Calculated properties

Crystal & Symmetry & Case & Theory & Remark & ⁹¹Zr principal hyperfine coupling constant of smallest magnitude [MHz] & ⁹¹Zr principal hyperfine coupling constant of intermediate magnitude [MHz] & Zirconium-91 principal hyperfine coupling (largest in magnitude) [MHz] \\
\hline
monoclinic ZrO$_{2}$ & P2$_{1}$/c & pair made of a Hf atom occupying a Zr lattice site and a Cl atom occupying an O lattice site, charge 0, spin 1/2, on the O site with 3 Zr at a mean 2.09 Å, about C1 symmetry, nucleus: Zr with 6 O at 2.10 to 2.27 Å and 1 Cl at 2.44 Å, with the most spin & hybrid DFT (HSE06) & hardly checked against measurements for such a metal; much of the isotropic part may be the PAW potential's error; the isotropic part is numerically unsure by about 3 MHz; the orbital term is left out, and may be large; the isotropic part lacks core polarization & 40.2 & 61.8 & 82.4 \\
ordered Hf$_{0.5}$Zr$_{0.5}$O$_{2}$ & Pc & pair made of a N atom occupying an O lattice site and an Al atom occupying a Hf lattice site, polar orthorhombic phase, Hf and Zr in alternate (001) planes, charge +1, spin 1/2, on the O site with 2 Hf and 1 Zr at a mean 2.11 Å, about C1 symmetry, nucleus: Zr with 7 O at 2.04 to 2.30 Å, 3.08 Å from the atom with the most spin & hybrid DFT (HSE06) & the isotropic part is numerically unsure by about 3 MHz; the isotropic part lacks core polarization & -15.8 & -15.9 & -23.1 \\